diffusion of the Al vacancy along the coincidence interface of RuAl(110) with Ta-terminated WC-type TaN(0001), commensurate 6:10 interface supercell, rotated 24.7°, TaN strained 1.6%/-0.5%
functional: RPBE
remark: the same calculation in r2SCAN missed its lab check; an idealized interface; not relaxed in its magnetic state
excess migration barrier over bulk for the easiest direction: 0.25 eV
migration barrier in the easiest direction minus the bulk's, plus the segregation energy: -0.83 eV

diffusion of the Ni self-interstitial along the (011) twin boundary in MnP-type NiSi
functional: PBEsol
remark: not checked against measurements; a path might leave an antisite behind
excess migration barrier over bulk for the easiest direction: -0.83 eV
migration barrier in the easiest direction minus the bulk's, plus the segregation energy: -0.98 eV